r2SCAN+rVV10 gives a neutral Nb-on-Ta antisite defect (Nb_Ta) (next to 8 Ta) in Nb1 Ta8 (space group #139) (27-atom cell, Nb-rich) (remark: doubtful: it includes the strain energy of another functional's geometry) an E_form of -0.02 eV.

DFT-PBEsol gives a neutral Ge-on-Cu antisite defect (Ge_Cu) (4-fold site) in Cu3 Ga4 Ge1 La2 (space group #115) (40-atom cell, from the pure elements) an E_form of -0.28 eV.